Simulation summary

Within DFT-r2SCAN, orthorhombic intermetallic BaLaCu10 [Pmmm, #47] is found to have a bulk modulus B_0 of 92 GPa.
tetragonal cesium actinium niobium oxide CsAcNb2O7 [P4/mmm, #123] was studied in DFT-HSE06, where its κ_ph at 300 K along the most thermally conductive direction, from the BTE at the HSE06 level equals 4.01 W/m·K.
Within r2SCAN, of the electrons alone, at long wavelengths, rhombohedral magnesium orthotellurate [R-3, #148] is found to have a birefringence of 0.014 and a refractive index of 1.766.
monoclinic magnesium mercury selenide MgHg2Se3 [Cc, #9] was studied in r2SCANh, where its calculated minimum direct band gap equals 1.06 eV, its calculated band gap in the presence of spin-orbit coupling equals 0.96 eV, its volumetric mass density equals 6.51 g/cc and its energy relative to competing phases equals 11 meV per atom.